First-principles data

Task: estimate the r²SCAN result for the Σ31 (7-32)[11-2] symmetric tilt grain boundary in bcc Ta.
Answer: shortest Ta-Ta distance 2.57 Å